{"compound": "dangling bond on Si back-bonded to one Ge, one O and one Si near the interface between SiO2 and Si0.5Ge0.5(001) strained to the Si lattice", "system": "at a depth of 0.7 Å in the Si0.5Ge0.5 from interface 2", "method": "r2SCAN", "remark": "one site in one model; shallow levels aren't counted", "lowest-energy charge state over the entire Si0.5Ge0.5 bandgap [e]": 0.00}